First-principles data

pristine W(110), reaction AlEt3 → C6H14Al* + H* (by C-H scission; AlEt3 = triethylaluminium) at a full inhibitor layer of (dimethylamino)trimethylsilane (bound by SiMe3(NMe2) → SiC5H14N* + ½ H2; 2.0 per nm²), 1.48 nm² cell / rev-vdW-DF2//r²SCAN+rVV10 (remark: not checked against measurements) / reaction energy (from the separated reactants to the adsorbed products): -0.73 eV